Crystal & Space group & Method & Result \\
\hline
ScCu$_2$Si & Cmcm, orthorhombic & r2SCAN meta-GGA & unscreened Drude plasma energy 4.40 eV; lowest principal unscreened plasma frequency 3.65 eV; lowest bulk plasmon energy 16.11 eV; solar absorptivity of the opaque material 46 %; luminous transmittance T$_{lum}$ for a 10 nm thin film 22 %; width of the hyperbolic region 0.00 eV \\
Sc$_6$Cu$_2$Zn & Immm, orthorhombic & r2SCAN meta-GGA & unscreened Drude plasma energy 1.59 eV; lowest principal unscreened plasma frequency 1.45 eV; lowest bulk plasmon energy 13.18 eV; −ε$_1$/ε$_2$ at 633 nm 0.35; solar absorptivity of the opaque material 42 %; luminous transmittance T$_{lum}$ for a 10 nm thin film 32 % \\
Mg3Rh4Si & I4/mmm & r2SCAN meta-GGA & unscreened Drude plasma energy 5.86 eV; lowest principal unscreened plasma frequency 5.62 eV; lowest bulk plasmon energy 18.06 eV; −ε$_1$/ε$_2$ at 633 nm 0.17; solar absorptivity of the opaque material 40 %; luminous transmittance T$_{lum}$ for a 10 nm thin film 27 % \\
LaY$_2$Ni$_4$In$_2$ & C2/m, monoclinic & r2SCAN meta-GGA & unscreened Drude plasma energy 3.10 eV; lowest principal unscreened plasma frequency 2.33 eV; lowest bulk plasmon energy 12.53 eV; −ε$_1$/ε$_2$ at 633 nm 0.15; solar absorptivity of the opaque material 41 %; luminous transmittance T$_{lum}$ for a 10 nm thin film 28 % \\
HoFe2Ge2 & I4/mmm & r2SCAN meta-GGA & unscreened Drude plasma energy 3.94 eV; lowest principal unscreened plasma frequency 3.73 eV; lowest bulk plasmon energy 16.63 eV; −ε$_1$/ε$_2$ at 633 nm 0.05; solar absorptivity of the opaque material 48 %; luminous transmittance T$_{lum}$ for a 10 nm thin film 33 % \\
ordered Ti$_2$Ga$_{0.5}$Al$_{2.5}$ & P4/m, tetragonal & r2SCAN meta-GGA & unscreened Drude plasma energy 3.26 eV; lowest principal unscreened plasma frequency 2.88 eV; lowest bulk plasmon energy 16.56 eV; solar absorptivity of the opaque material 44 %; luminous transmittance T$_{lum}$ for a 10 nm thin film 25 %; width of the hyperbolic region 0.00 eV \\
Rb4PbPa3O12 & Im-3m & r2SCAN meta-GGA & unscreened Drude plasma energy 1.61 eV; lowest bulk plasmon energy 0.88 eV; width of the transparent region above the plasmon frequency 0.25 eV; solar absorptivity of the opaque material 85 %; luminous transmittance T$_{lum}$ for a 10 nm thin film 94 %; average interband contribution to Im(ε) in the 800–2500 nm range 1.8 \\
Pt$_3$Sn$_2$Sb & Cmcm, orthorhombic & r2SCAN meta-GGA & unscreened Drude plasma energy 5.68 eV; lowest principal unscreened plasma frequency 5.23 eV; lowest bulk plasmon energy 15.67 eV; −ε$_1$/ε$_2$ at 633 nm 0.49; solar absorptivity of the opaque material 33 %; luminous transmittance T$_{lum}$ for a 10 nm thin film 28 % \\